Simulation summary

orthorhombic Nb5Cr intermetallic in Cmmm, No. 65, (010)-oriented surface, slab thickness = 20.0 Å / HSE06 (remark: doubtful: it includes the strain energy of another functional's geometry) / surface energy: 2.20 J/m²
monoclinic La3In2Ga2 intermetallic in C2/m, No. 12, (001)-oriented surface, slab thickness = 7.8 Å / PBEsol / surface energy: 0.92 J/m²
IrPdCuGa in F-43m, (110) surface, 8.4 Å film / optB88-vdW (remark: doubtful: it includes the strain energy of another functional's geometry) / surface energy: 1.68 J/m²
hexagonal Au3Zn intermetallic in P-6m2, No. 187, (11-20)-oriented surface, slab thickness = 5.8 Å / SevenNet-0 (machine-learned potential) / surface energy: 0.72 J/m²
rhombohedral palladium telluride Pd2Te3 in R-3m, No. 166, (11-20)-oriented surface, slab thickness = 4.0 Å / PBEsol / surface energy: 0.50 J/m²
hexagonal strontium platinum arsenide SrPtAs in P-6m2, No. 187, (11-20)-oriented surface, slab thickness = 4.3 Å / MACE-MPA-0 (machine-learned potential) (remark: doubtful) / surface energy: 0.69 J/m²
mu-Ni6Ta7, (10-11)-oriented surface, slab thickness = 12.5 Å / MACE-MPA-0 (machine-learned potential) / surface energy: 2.69 J/m²
tetragonal Fe4Pt4Ni intermetallic in I4/mmm, No. 139, (100)-oriented surface, slab thickness = 8.1 Å / EAM (force field) / surface energy: 2.91 J/m²
trigonal Mg2Pd3Sn intermetallic in P-3m1, No. 164, (10-10)-oriented surface, slab thickness = 3.9 Å / PET-OMat-S (machine-learned potential) / surface energy: 1.07 J/m²
monoclinic BiTeS in C2/m, No. 12, (010)-oriented surface, slab thickness = 6.4 Å / r2SCAN (remark: doubtful: it includes the strain energy of another functional's geometry) / surface energy: 0.43 J/m²
V2Mo in I4/mmm, (110) surface, 10.6 Å film / SevenNet-0 (machine-learned potential) / surface energy: 2.97 J/m²
Sc5PtAu4 in P4/mmm, (101) surface, 13.2 Å film / HSE03 (remark: doubtful: it includes the strain energy of another functional's geometry) / surface energy: 1.48 J/m²
NiAuIn4 in P4/mmm, (101) surface, 14.6 Å film / HSE12 (remark: doubtful: it includes the strain energy of another functional's geometry) / surface energy: 0.85 J/m²
trigonal strontium lanthanum zinc silicide SrLaZn2Si2 in P-3m1, No. 164, (11-20)-oriented surface, slab thickness = 6.3 Å / r2SCAN+D4 / surface energy: 1.31 J/m²
rhombohedral barium copper phosphide BaCu4P2 in R-3m, No. 166, (10-11)-oriented surface, slab thickness = 6.9 Å / PBEsol (remark: doubtful: the cells may differ in a second way, such as a distortion that only some of them made, so their differences needn't come from the stated change) / surface energy: 0.84 J/m²
Ag2CdGeSeTe3 in Cm, (010) surface, 8.8 Å film / HSE06 / surface energy: 0.31 J/m²
monoclinic Mg2IrZn2 intermetallic in C2/c, No. 15, (110)-oriented surface, slab thickness = 8.5 Å / WC (remark: doubtful: it includes the strain energy of another functional's geometry) / surface energy: 1.22 J/m²
monoclinic AgCuNiSn intermetallic in P21/m, No. 11, (010)-oriented surface, slab thickness = 8.6 Å / r2SCAN / surface energy: 1.00 J/m²
hexagonal zirconium tantalum aluminum carbide ZrTaAlC in P63mc, No. 186, (10-10)-oriented surface, slab thickness = 5.5 Å / PET-MAD-S 1.6 (machine-learned potential) / surface energy: 2.51 J/m²
tetragonal ordered In0.25Ga0.75 in I4/mmm, No. 139, (100)-oriented surface, slab thickness = 10.2 Å / PET-OMat-S (machine-learned potential) / surface energy: 0.45 J/m²
rhombohedral RhCu5 intermetallic in R32, No. 155, (10-10)-oriented surface, slab thickness = 6.4 Å / r2SCAN+SOC (remark: doubtful: it includes the strain energy of another functional's geometry) / surface energy: 1.94 J/m²
tetragonal V2Sn intermetallic in I4/mmm, No. 139, (101)-oriented surface, slab thickness = 6.1 Å / HSE06 (remark: doubtful: it includes the strain energy of another functional's geometry) / surface energy: 1.90 J/m²
rhombohedral LaSrTeSe in R3m, No. 160, (11-20)-oriented surface, slab thickness = 4.4 Å / PBEsol / surface energy: 0.73 J/m²
IrCoGe4 in P4/mmm, (101) surface, 10.0 Å film / BLYP (remark: doubtful: it includes the strain energy of another functional's geometry) / surface energy: 0.36 J/m²
orthorhombic zirconium platinum germanide ZrPtGe in Pnma, No. 62, (001)-oriented surface, slab thickness = 11.5 Å / PBEsol / surface energy: 2.33 J/m²
tetragonal Ti3WNi2 intermetallic in P4/mmm, No. 123, (110)-oriented surface, slab thickness = 4.4 Å / PET-OMat-S (machine-learned potential) / surface energy: 1.97 J/m²
Sc2S3 in Fddd, (100) surface, 3.7 Å film / MACE-MPA-0 (machine-learned potential) / surface energy: 0.74 J/m²
orthorhombic Mg3LaY2Ir3 intermetallic in Amm2, No. 38, (010)-oriented surface, slab thickness = 6.3 Å / HSE12 (remark: doubtful: it includes the strain energy of another functional's geometry) / surface energy: 1.32 J/m²
tetragonal Ta5Ga3 intermetallic in I4/mcm, No. 140, (101)-oriented surface, slab thickness = 11.3 Å / PBEsol / surface energy: 2.47 J/m²
orthorhombic LaYPt2 intermetallic in Amm2, No. 38, (010)-oriented surface, slab thickness = 3.8 Å / r2SCAN / surface energy: 1.10 J/m²
Al2NP in Pmc21, (110) surface, 15.1 Å film / HSE06 / surface energy: 0.88 J/m²
hexagonal BaCu2Al intermetallic in P63/mmc, No. 194, (10-10)-oriented surface, slab thickness = 11.1 Å / r2SCAN / surface energy: 1.09 J/m²